We ran DD-r²SCAN on interstitial Cu in monoclinic HfO2 (space group P21/c) (net spin 0 μB at charge +1 and 1 μB at charge 0) (remark: one charge is never the lowest (negative U); from an extrapolated curve; such values missed their lab check) and found that its relaxation energy (charge 0, from the geometry of charge +1) is 1.08 eV and its Huang Rhys factor (charge 0, from the geometry of charge +1) is 31.